First-principles data

FeIr2 (P21/m), neutral Ir vacancy (next to 6 Fe and 6 Ir), 24-atom cell
functional: HSE06
density of states within about 0.4 eV of the Fermi energy: 0.582 states/eV per atom
spin polarization near the Fermi level: -3.60 %
net μ_spin per cell: 0.796 μB
max. atomic spin moment ms: 3.545 μB